{"compound": "GeWSe₄", "space_group": "P2/m, #10", "method": "vdW-DF", "V/N [A^3/atom]": 26.0}
{"compound": "Ta₃Ti₂HfN₆", "space_group": "Pmm2, #25", "system": "-0.75% axial strain in the [001] direction", "method": "PBE", "V/N [A^3/atom]": 10.6}
{"compound": "Ti3Nb2N5", "space_group": "R-3m", "system": "at 3 GPa", "method": "LDA", "V/N [A^3/atom]": 9.5}
{"compound": "Ga₂B₂AsPSb₂", "space_group": "Pm, #6", "method": "PBE", "V/N [A^3/atom]": 20.4}